- ScSO [Cm]: DFT (r2SCAN) (remark: doubtful: the cell and its end members may not have kept one structure) E_mix (ref. ScO₂ and ScS₂, both C2/m) 98.69 meV atom⁻¹